1. CuMg2Mn3O8 (Cm, No. 8): r²SCAN formation energy -2.2 eV/atom
2. Sr3Mn2O8 (R-3m, No. 166): r²SCAN formation energy -2.5 eV/atom
3. SrPdTeF (P4/nmm, No. 129): r²SCAN formation energy -2.1 eV/atom
4. Pb5Te4Se (I4/mmm, No. 139): r2SCAN+rVV10 formation energy -0.5 eV/atom